{"formula": "Li4ClI3", "sg": "No. 156", "xc": "HSE06@PBE", "theoretical bandgap energy [eV]": 5.29}
{"formula": "SrPbTi2O6", "sg": "No. 123", "case": "biaxially strained by +1% in the (001) plane", "xc": "r²SCAN", "out-of-plane strain ε_⊥ for the (001) orientation [%]": -0.685}
{"formula": "Ge3Si", "sg": "No. 8", "case": "biaxially strained by +3% in the (001) plane", "xc": "Tersoff (force field)", "volume [Å³/atom]": 22.9}
{"formula": "GeSb2Se2Te2", "sg": "No. 166", "xc": "GGA-PBEsol", "a-axis lattice constant [Å]": 4.118, "cell parameter along the c axis [Å]": 37.26, "theoretical density [g cm⁻³]": 6.641, "mean NN distance [Å]": 2.873, "shortest bond length from Te to its first coordination sphere [Å]": 2.891, "maximum first-shell Te–neighbour separation r_max [Å]": 3.103}
{"formula": "MgZn3O4", "sg": "No. 25", "case": "under uniaxial strain of +0.8% in the [100] direction", "xc": "PET-OMat-S+D3(BJ) (machine-learned potential)", "strain energy E_s [meV per atom]": 0.283, "uniaxial tensile stress (negative in compression) [GPa]": 0.935}
{"formula": "ZnO", "sg": "No. 123", "experiment": "ZnO (zincite, P63mc): density = 5.6 g/cm³ (synthetic)", "xc": "rev-vdW-DF2", "a-axis lattice constant [Å]": 2.841, "theoretical density [g cm⁻³]": 4.691, "mean NN distance [Å]": 2.009, "shortest bond length from O to its first coordination sphere [Å]": 2.009, "maximum first-shell O–neighbour separation r_max [Å]": 2.009}
{"formula": "BaH2", "sg": "Pnma", "xc": "PW91", "theoretical bandgap energy [eV]": 2.89}
{"formula": "LaZrNO2", "sg": "Pmma", "case": "at 10 GPa", "xc": "revPBE", "electron effective mass m* [m_0]": 0.51}
{"formula": "InSbSe3", "case": "isolated sheet, constrained to the BiSbSe3 lattice", "xc": "RPBE", "remark": "doubtful", "electron affinity [eV]": 4.86}
{"formula": "Cs2BrI", "sg": "No. 123", "xc": "PET-OMAD-S (machine-learned potential)", "B_0 [GPa]": 11}
{"formula": "Be2Zn3S4Se", "sg": "R3m", "case": "+0.8% uniaxial strain along [11-20]", "xc": "GGA-PBEsol", "electron effective mass m* [m_0]": 0.22}
{"formula": "KMgLaMoO6", "sg": "No. 216", "xc": "DFT-LDA", "theoretical bandgap energy [eV]": 1.86}